First-principles data

half-Heusler TiNiGe (F-43m) by GGA-PBEsol => static relative permittivity 27.8
trigonal calcium osmium oxide Ca₂OsO₆ (#147) by r2SCAN meta-GGA => static relative permittivity 31.4
orthorhombic cadmium aluminum indium oxide CdAlInO₄ (#74) by GGA-PBEsol => static relative permittivity 11.0
orthorhombic NaYSeTe (#24), (001) plane strained biaxially by -1.6% by r2SCAN meta-GGA => static relative permittivity 8.4